Mo2Se2STe, sheet by PET-OMAD-S (machine-learned potential) -> energy of mixing from Mo2S3Te and Mo2Se3Te as such sheets 2.304 meV/atom